Calculations on the Cd5ZnTe6(10-10) surface (P31m) (13.6 Å slab) with PBEsol yield an ionization energy of 5.27 eV.

With r2SCAN+rVV10, we obtain for the LaNiBi(110) surface (F-43m) (4.7 Å slab) a surface energy of 1.00 J/m2.